Calculated properties

a-InGaZnO4 (cooling rate 3 K/ps), O atom (neighbours Ga at 1.80 Å (which has 4 O), Zn at 1.94 Å (4 O), Zn at 1.95 Å (4 O)), sample 1, generated by quenching, no defect introduced; r2SCAN ΔSCF (remark: not checked against measurements; a learned potential made the glass); core-level O 1s binding-energy shift (relative to its element's mean in the defect-free film): -0.33 eV